Simulation summary

Crystal; Space group; System; Theory; Remark; Result
molybdenum disilicide; I4/mmm; Cl hopping between interstitial positions, chlorine kicking out lattice Si, top saddle of the three-dimensional diffusion network, Cl next to 4 Si and 2 Mo, host Si pushed off their sites; DFT (r2SCAN); rough, from a coarse k-mesh; trace of the relaxation volume tensor 26.2 Å³
monoclinic ZrO2(001) hydroxylated to 7.5 bridging OH/nm²; -; reaction O-H* + InMe3 → O-InMe2* + CH4 (first ligand exchange), 1.07 nm² surface cell; transition-state theory on rev-vdW-DF2//r2SCAN+rVV10; r2SCAN+rVV10 missed its lab check on barriers; "log10 of the reaction rate per free site (s⁻¹) from the gas phase at 1 Torr and 400 °C 3.9; decadic logarithm of the unimolecular rate constant (s⁻¹) for reaction of the adsorbed complex at 100 °C 9.1; decadic logarithm of the unimolecular rate constant (s⁻¹) for reaction of the adsorbed complex at 200 °C 10.1; decadic logarithm of the unimolecular rate constant (s⁻¹) for reaction of the adsorbed complex at 300 °C 10.7; decadic logarithm of the unimolecular rate constant (s⁻¹) for reaction of the adsorbed complex at 400 °C 11.1"
β-Si3N4(0001) surface with 6.0 OH and 6.0 NH groups per nm²; -; Ga atom (bonded to 3 C, and to O of the surface) of intact adsorbed GaEt3, 0.67 nm⁻² coverage; r2SCAN+rVV10; the surface is metastable, as it has a lower form; "length of the shortest gallium–carbon bond 1.97 Å; longest Ga–C bond length 1.99 Å; Ga–O bond length to the surface 2.28 Å; Δz above the uppermost heavy atom of the adsorbate-free surface 2.3 Å"
baddeleyite-type hafnia; -; F_i center, -1 charge state, 1 × 10²⁰ defects per cm³, excluding scattering by free carriers, isotropic average; HSE06 (partly with r2SCAN force constants) + T-matrix and Boltzmann transport; "the same calculation in r2SCAN missed its lab check on dopants that give free carriers; the defect's scattering is probably a little low; the host's anharmonic force constants fit less well than usual"; phonon thermal conductivity at 300 K including only the defect's force-constant perturbation and not its mass 10.9 W/mK
α-aluminum oxide; R-3c; Nb_Al center, charge 0, spin 1, about C3 symmetry, nucleus: Al with 6 O at 1.82 to 1.99 Å, 3.24 Å from the atom with the most spin, mean of 3 alike; PBEsol on HSE06 geometries; -; "²⁷Al nuclear quadrupole coupling constant (NQCC) -3.37 MHz; net unpaired spin inside the atomic Voronoi polyhedron 0.006 electrons"
reaction HI* → H* + I* on Ir(111) precovered with 1.9 (Cp) per nm²; -; 1.61 nm² surface supercell; r2SCAN+rVV10//rev-vdW-DF2; "the same calculation in rev-vdW-DF2 missed its lab check on clean surfaces' barriers; the layer has a lower arrangement that the search missed; counts from the reactant's rearranged layer; the top may be too high, as its layer is in a higher form than the reactant's; any barrier to entering the layer is left out; the saddle is mainly another motion than the bond's breaking"; saddle-point energy with respect to the gaseous reactant -0.42 eV
calcium fluoride; Fm-3m; P_F center; hybrid DFT (HSE06); -; displacement of P from the lattice site in charge state +2 2.88 Å
Si dangling-bond defect of the Si_2O≡Si type near the interface of SiO2 on Si(001); -; 1.2 Å into the Si from interface 1, total charge +1, reaction: Si-H + H on an anion → bare Si + H2; DFT (r2SCAN); "one path at one site in one model; the reactants have a lower arrangement; the same calculation in HSE06 missed its lab check"; "forward energy barrier 0.76 eV; energy change of the reaction (products minus reactants) 0.20 eV"
amorphous Ga-Zn mixed oxide with a molar Ga-to-Zn ratio of 5:1; -; Ga atom (bonded to 4 O at 1.82 to 1.90 Å), defect-free, melt-quenched sample 8; DFT (r2SCAN); "such values missed their lab check; a learned potential made the glass"; "gallium-71 quadrupolar coupling C_Q 8.7 MHz; asymmetry parameter η of the electric field gradient tensor 0.55"
Al4Sb3As; P-43m; P on Sb's site, an ordered alloy; hybrid DFT (HSE06); -; single stable charge state of the dopant 0.00 e
aluminum nitride; -; Y_Al center, charge +1, spin 1/2, about Cs symmetry, nucleus: Al with 4 N at 1.85 to 1.96 Å, 1.96 Å from the atom with the most spin; hybrid DFT (HSE06); -; "²⁷Al nuclear quadrupole coupling constant (NQCC) 11.5 MHz; η_Q 0.41; net unpaired spin inside the atomic Voronoi polyhedron -0.002 electrons; site-projected net spin of s character (PAW sphere) -0.002 electrons; integrated p spin density inside the atomic PAW sphere -0.004 electrons; N_d↑ − N_d↓ in the atom's PAW sphere 0.003 electrons"
hydrogen-passivated (2×1) reconstruction of the germanium (001) surface, outside the reaction site; -; reaction I* + H* → HI(g) (recombinative desorption) at neighbouring atoms of two dimers in one row (Ge-I and Sn-H), surface cell area 2.56 nm²; HSE06-D3(BJ)//r2SCAN+rVV10 with a ωB97M-V cluster correction; "r2SCAN+rVV10 missed its lab check on barriers; no saddle was found"; activation barrier 2.42 eV
gallium(III) nitride; -; Be_i-Sc_Ga, charge +2, atom: Be with 3 N at 1.63 to 1.68 Å and 5 Ga at 2.24 to 2.57 Å, part of the defect; DFT (r2SCAN); -; QTAIM atomic charge of Be in the ground state 1.68 e
amorphous Ga-Zn mixed oxide with a molar Ga-to-Zn ratio of 1:1; -; "O atom (bonded to 1 Ga and 3 Zn; 3.28 Å from the defect) at interstitial H (charge -1; as a hydroxyl; nearest metals Zn at 2.3 Å, Zn at 2.4 Å, Ga at 2.6 Å, Zn at 2.9 Å and Ga at 2.9 Å)"; DFT (r2SCAN); "such values missed their lab check; a learned potential made the glass; metals trap two of the electrons; includes a lasting rearrangement of the glass"; "¹⁷O quadrupolar coupling constant C_Q -2.54 MHz; asymmetry parameter η of the electric field gradient tensor 0.76"
dissociative electron ionisation of an isolated BH2(NiPr2) molecule into BH2⁺, neutral NiPr2 and 2 outgoing electrons; -; -; r2SCAN-D4//ωB97X-D3(BJ); not checked against measurements; thermodynamic threshold (T = 0 K) 13.77 eV
germanium; -; Bi_Ge-B_Ge, at the measured lattice, charge 0, atom: B with 3 Ge at 2.13 Å and 1 Bi at 2.41 Å, part of the defect; r2SCAN ΔSCF; "such values missed their lab check, which had only other elements; one k-point can split like atoms by about 0.3 eV"; "B 1s core-level binding energy shift relative to substitutional B on the Ge site in charge state -1 0.41 eV; initial-state contribution to the B 1s core-level shift relative to substitutional B on the Ge site in charge state -1 0.49 eV; final-state contribution to the B 1s core-level shift relative to B on the Ge site in charge state -1 -0.08 eV"